NiAl (space group Pm-3m), randomly placed Ta atoms on Al sites, 2.8 per 100 lattice sites, or 6% of the Al sites, begun with parallel moments by DFT (PBEsol) -> mean absolute local magnetic moment 0.00 μB, highest absolute value of the atom-resolved magnetic moments mi 0.00 μB
Ni3Al (space group Pm-3m, no. 221), randomly distributed Al vacancies, defect site fraction 5.8/100 overall, 23% on Al sites, spin-polarized with FM initial guess by r2SCAN on PBEsol geometries (remark: any ferromagnetism of this host is weak, and may not be real; this functional tends to overestimate metals' moments) -> mean absolute local magnetic moment 0.35 μB, highest absolute value of the atom-resolved magnetic moments mi 0.79 μB
Ti5Si3 (space group P63/mcm, no. 193), randomly distributed Si vacancies, defect site fraction 6.2/100 overall, 17% on Si sites, spin-polarized with FM initial guess by DFT (PBEsol) (remark: relaxed without spin) -> mean absolute local magnetic moment 0.00 μB, highest absolute value of the atom-resolved magnetic moments mi 0.16 μB
TiSi2 (space group Fddd, no. 70), chromium atoms randomly occupying titanium lattice sites, defect site fraction 11.9/100 overall, 36% on Ti sites, spin-polarized with FM initial guess by DFT (PBEsol) -> mean absolute local magnetic moment 0.00 μB, highest absolute value of the atom-resolved magnetic moments mi 0.06 μB